Simulation summary

## Cu3Ti-type Cu3Sn, (100) slab, 6.3 Å thin film
PBE+D3 results
mean density of states in a window of roughly ±0.2 eV centred on E_F: 0.368 states/eV per atom

## Ru3Ir5 (space group Amm2), neutral Ru-site vacancy (VRu) (site 2 of 3), supercell of 32 atoms, under iridium-rich conditions
DFT-PBEsol results
defect formation energy: 1.93 eV

## Ni3Sn4 (space group C2/m), (110) slab, 11.4 Å thin film
DFT (LDA) results
work function φ: 4.67 eV

## TaN (space group P-62m), C incorporated on the N sublattice (CN), 1 out of 18
DFT-PBEsol results
mean density of states in a window of roughly ±0.4 eV centred on E_F: 0.090 states/eV per atom

## Cs3Rb2Br2I3 (space group I4/mmm), neutral Br-on-I antisite defect (BrI) (next to 2 Cs and 4 Rb), supercell size: 30 atoms
rVV10 results
calculated widest band gap in the vicinity of the Fermi level: 3.292 eV
calculated electronic gap between occupied and empty levels: 3.292 eV

## HfZrTiS6 (space group R3), 2D form, 2-layer
r²SCAN+D3(BJ) results
avg. NN distance r_NN: 2.466 Å
thickness excluding van der Waals radii: 8.674 Å
mean interlayer distance: 5.822 Å

## SiGe (space group Cm), neutral Ge vacancy (site 5 of 6), 36-atom cell
DFT-PBE results
average outward breathing displacement of the defect's nearest neighbours: -0.271 Å
maximum host-atom displacement: 0.414 Å

## Ta4As3P (space group C2)
DFT-PBE results
average distance d_avg from Ta to the 6 nearest atoms: 2.609 Å

## LaGaO3 (space group Imma), Ti incorporated on the La sublattice (TiLa), 1 out of 6
r²SCAN+D3(BJ) results
remark: doubtful: it includes the strain energy of another functional's geometry
ΔE_sub: 3.73 eV

## CuRh2Se4 (space group I4_1/amd), I incorporated on the Se sublattice (ISe), 1 out of 16
DFT-r2SCAN results
ΔE_sub: 0.42 eV

## In5GaAs3P3 (space group Pm)
PBEsol+D3(BJ) results
remark: doubtful: it includes the strain energy of another functional's geometry
enthalpy of mixing ΔH_mix from the Pm end members In5GaP6 and In5GaAs6: 5.196 meV per atom

## BiTeI, sheet, under +0.75% of biaxial strain in its plane
DFT-r2SCAN results
remark: doubtful
E_vac − E_VBM: 5.96 eV